Compound & Space group & Case & Theory & Remark & Work function φ [eV] & experiment \\
\hline
cubic W & Im3̄m & (855) slab, unreconstructed (211) vicinal & RPBE on rescaled PBEsol geometries & not checked against measurements & 4.08 & W (Im-3m): work function = 4.54 eV (clean, bulk) \\
cubic Co & Fm3̄m & (221) slab, unreconstructed (111) vicinal & DFT-PBEsol & not checked against measurements & 4.73 & Co (fcc, Fm-3m): work function = 5 eV \\
Zr-doped Al(111) with 0.25 ML Zr substituted in the surface layer & - & - & DFT-PBEsol & the added element's arrangement is assumed & 4.19 & - \\
graphene under 1.5% of biaxial tension & - & - & rev-vdW-DF2 & - & 4.52 & - \\